DFT results

Compound; Symmetry; Functional; Work function difference ΔΦ between the two faces of a free-standing layer [eV]
monoclinic germanium arsenide; C2/m; r2SCAN+D4; 0.00